DFT results

* C replacing O, plus added H, near the interface of an amorphous Al$_{2}$O$_{3}$ layer on amorphous InGa$_{3}$Zn$_{2}$O$_{8}$, a-InGa$_{3}$Zn$_{2}$O$_{8}$ side of interface 1, d = 5.9 Å: r2SCAN (remark: one site in one model; one charge is only metastable; the passivant doesn't stay bonded at the defect; includes a wider rearrangement of the stack; an unsure charge correction; the same calculation in HSE06 missed its lab check) +5/+4 CTL referenced to the VBM of amorphous InGa$_{3}$Zn$_{2}$O$_{8}$ 4.59 eV
* F_i near the a-HfO$_{2}$/a-InGa$_{3}$Zn$_{2}$O$_{8}$ interface, in a-HfO$_{2}$, 0.1 Å from interface 1, bonded to 1 Hf + 1 Zn for q = +1 and 2 Hf + 1 Zn for q = -1: HISS (remark: one site in one model; involves a charge at which the stack's own anions bond to each other; the same calculation in HSE06 missed its lab check) +1/0 CTL referenced to the VBM of amorphous InGa$_{3}$Zn$_{2}$O$_{8}$ 1.92 eV